Calculated properties

r²SCAN+rVV10//rev-vdW-DF2 run on CH₃CH(CH₃)OH* → CH₃CH(CH₂)OH* + H* on W(110) (remark: not checked against measurements) finished: ΔE of reaction with adsorbates at infinite separation = -0.76 eV
r²SCAN+rVV10//rev-vdW-DF2 run on cyclo[CCHCHCHCH]* → CHCHCHCCH* on Al-terminated RuAl(100) (remark: not checked against measurements) finished: ΔE of reaction with adsorbates at infinite separation = 0.73 eV
rev-vdW-DF2//r²SCAN+rVV10 run on amorphous Si₃N₄, surface groups: 4.3 NH₂/nm² + 4.3 NH/nm², reaction C2H5S2* + H* → ethanedithiol at a full inhibitor layer of 1,2-ethanedithiol (bound by ethanedithiol + NH2* → C2H5S2* + NH3; 3.4 per nm²), 1.16 nm² cell (remark: r2SCAN+rVV10 missed its lab check on layers' densities and losses; its edge-sharing tetrahedra may be unusually reactive; one patch of a glass that a learned potential made; the reference surface relaxed to a lower form; the slab has a lower form) finished: reaction energy ΔE, products fully separated = 3.28 eV
RPBE//rev-vdW-DF2 run on reaction Ru(Me-amd)2* + O* → Ru(CH3NC(CH3)NCH2)(Me-amd)* + OH* on Ru(0001), Me-amd: N,N'-dimethylacetamidinate (remark: this method puts whole depositions too far uphill) finished: ΔE of reaction with adsorbates at infinite separation = 0.39 eV
RPBE//rev-vdW-DF2 run on reaction SiH* → H* + Si* on Si/Ti-terminated C54-TiSi2(131) (axes a < b < c) (remark: not checked against measurements) finished: ΔE of reaction with adsorbates at infinite separation = -0.04 eV
rev-vdW-DF2 run on dissociation of MoO(OH)* into MoO₂* and H* on Si-terminated hexagonal MoSi₂(101̄1) (remark: this method puts whole depositions too far uphill) finished: ΔE of reaction with adsorbates at infinite separation = -0.39 eV
rev-vdW-DF2//r²SCAN+rVV10 run on Si₀.₅Ge₀.₅(100)-(2×1) surface, each dimer atom capped by one F, etch step F(g) → F (on the site's own Si), with the surface's Si-Si parted (the first reaction of F• near the Si-Ge back bond of (*Ge)(*Si)SiF2; once the site has reacted with 1 F2), at a site where one Si atom starts bonded to F at 1.59, F at 1.59, Si at 2.34, Ge at 2.38 Å, 1.22 nm² cell (remark: not checked against measurements; one random arrangement of the alloy) finished: reaction energy relative to the separated reactants = -4.12 eV
RPBE//rev-vdW-DF2 run on hydrogen transfer from adsorbed SiH₂ to the Si-terminated HfSi(210) surface (b < c < a setting) to form adsorbed SiH (remark: not checked against measurements) finished: ΔE of reaction with adsorbates at infinite separation = 0.38 eV
optB88-vdW//rev-vdW-DF2 run on reaction MoO(Cp)* → MoO* + (Cp)* on Mo(321) (remark: this method puts whole depositions too far uphill) finished: ΔE of reaction with adsorbates at infinite separation = -0.46 eV
r²SCAN+rVV10//rev-vdW-DF2 run on elementary step CH₃N(CH₃)CH₂CHN(CH₃)CH₃* → CH₃N(CH₃)CH₂CHN(CH₂)CH₃* + H* at the Al/Co-terminated (110) surface of CoAl (remark: not checked against measurements; the slab's lower magnetic state isn't used) finished: ΔE of reaction with adsorbates at infinite separation = -0.52 eV
ωB97M-V//r²SCAN+rVV10 run on unpassivated InP(110) surface, etch step *InF + F2(g) → *InF-F + F (on 1 P) (F2 splitting its F-F bond; once the site has reacted with 1 F2), 1.47 nm² cell (remark: not checked against measurements) finished: reaction energy relative to the separated reactants = -5.95 eV
r²SCAN+rVV10//rev-vdW-DF2 run on reaction Zn(Me-amd)* → Zn* + Me-amd* on Rh(111), Me-amd: N,N'-dimethylacetamidinate (remark: this method puts whole depositions too far uphill; the slab's lower magnetic state isn't used) finished: ΔE of reaction with adsorbates at infinite separation = -0.16 eV
PBE0-D3(BJ) on r²SCAN+rVV10 geometries run on a-SiO₂ with OH:Si = 1:6 (Si₃₆O₇₅H₆ cell), reaction Si-OH + HF → Si-F + H2O of one molecule with one Si-OH bond, at one 1.61 Å bond picked as typical, with the attacked Si bonded to 4 O, and the leaving O to 1 H and 1 Si at an angle of 127° to the bond (remark: the same calculation in r2SCAN+rVV10 missed its lab check on reaction energies; the glass is a bond-switching model) finished: ΔEr (free gas + empty glass → reacted glass + free gaseous byproduct, < 0 if favorable) = -0.25 eV
r²SCAN+rVV10//rev-vdW-DF2 run on the reaction SiF2CH3* → SiFCH3* + F* on Si-terminated IrSi(011) (axes b < a < c) (remark: not checked against measurements) finished: ΔE of reaction with adsorbates at infinite separation = -0.61 eV
rev-vdW-DF2 run on decomposition of surface-bound Ir(CF₃C(O)CC(CF₃)O) to adsorbed Ir and adsorbed CF₃C(O)CC(CF₃)O on iridium (211) (remark: this method puts whole depositions too far uphill) finished: ΔE of reaction with adsorbates at infinite separation = -0.05 eV
HSE06-D3(BJ)//r²SCAN+rVV10 run on Si(110) surface with each topmost Si atom capped by one hydrogen atom, reaction Si-H* + SiHCl3 → Si-SiCl3* + H2, 1.25 nm² cell (remark: not checked against measurements) finished: reaction energy from the separated reactants to the adsorbed products = -0.29 eV, energy of the separated products relative to the separated reactants = -0.22 eV, product desorption energy = 0.07 eV
r²SCAN+rVV10 run on amorphous HfO₂ with 6.7×10¹⁴ OH/cm², reaction MoO2Cl2 → MoO2Cl* + Cl* at a full inhibitor layer of (dimethylamino)trimethylsilane (bound by SiMe3(NMe2) + H* → SiC3H9* + C2H7N; 2.5 per nm²), 1.19 nm² cell (remark: not checked against measurements; in the adsorbed product the ligand only bridges to the surface; one patch of a glass that a learned potential made) finished: reaction energy from the separated reactants to the adsorbed products = -0.58 eV
r²SCAN+rVV10//rev-vdW-DF2 run on elementary step SiH₂CH₃* → SiHCH₃* + H* at the Co/Si-terminated (110) surface of CoSi₂ (remark: not checked against measurements) finished: ΔE of reaction with adsorbates at infinite separation = -0.15 eV
rev-vdW-DF2 run on *TaI₅ → *TaI₄ + *I on Al₃Ta(110) (Al-terminated) (remark: this method puts whole depositions too far uphill) finished: ΔE of reaction with adsorbates at infinite separation = -1.35 eV
optB88-vdW//r²SCAN+rVV10 run on amorphous SiO₂ with 4.1×10¹⁴ OH/cm², reaction O-H* + HfCp2Cl2 → O-Hf(C5H5)2Cl* + HCl (HfCp2Cl2 = dichlorobis(cyclopentadienyl)hafnium), 1.45 nm² cell (remark: not checked against measurements; one patch of a glass that a learned potential made; the slab has a lower form) finished: reaction energy from the separated reactants to the adsorbed products = -0.67 eV, energy of the separated products relative to the separated reactants = -0.34 eV, product desorption energy = 0.33 eV
r²SCAN+rVV10//rev-vdW-DF2 run on the reaction Ta(CH3O)(NH)* → Ta(NH)* + CH3O* on N-terminated ε-TaN(10-11) (remark: this method puts whole depositions too far uphill) finished: ΔE of reaction with adsorbates at infinite separation = 0.21 eV
rev-vdW-DF2//r²SCAN+rVV10 run on amorphous Al₂O₃ with 7.2×10¹⁴ OH/cm², reaction [C4H9O3P]H* + Ru(EtCp)2 → [C4H9O3P]Ru(EtCp)* + EtCpH (Ru(EtCp)2 = bis(ethylcyclopentadienyl)ruthenium) at a full inhibitor layer of butylphosphonic acid (bound by BuPO3H2 + OH* → PC4H10O3* + H2O; 5.4 per nm²), 1.11 nm² cell (remark: not checked against measurements; one patch of a glass that a learned potential made; the reference layer relaxed to a lower form; the slab has a lower form) finished: reaction energy from the separated reactants to the adsorbed products = 2.30 eV
optB88-vdW//r²SCAN+rVV10 run on bare Cu(111), reaction [C6H6N]* + HfCp2Cl2 → Cl* + [C6H6N]Hf(C5H5)2Cl (HfCp2Cl2 = dichlorobis(cyclopentadienyl)hafnium) at a full inhibitor layer of aniline (bound by aniline → C6H6N* + ½ H2; 5.4 per nm²), less one molecule per cell,, 1.48 nm² cell (remark: not checked against measurements; a surface atom is drawn up, over an unknown barrier) finished: reaction energy from the separated reactants to the adsorbed products = 0.58 eV, energy of the separated products relative to the separated reactants = 2.25 eV
r²SCAN+rVV10 run on BSG oxide with a 4:15 B-to-Si atomic ratio (simulation cell Si₃₀B₈O₇₂), reaction B-O + NH3 → B-NH2 + H-O of one molecule with one B-O bond, at one 1.36 Å bond picked as typical, with the attacked B bonded to 3 O, and the leaving O to 1 B and 1 Si at an angle of 145° to the bond (remark: this method missed its lab check on reaction energies; the glass is a bond-switching model) finished: reaction energy ΔE referenced to the isolated molecule and the bare glass, negative if favorable = 0.27 eV